DFT results

rVV10 gives CaScSe2 (R-3m, No. 166) a ΔHf of -1.78 eV per atom.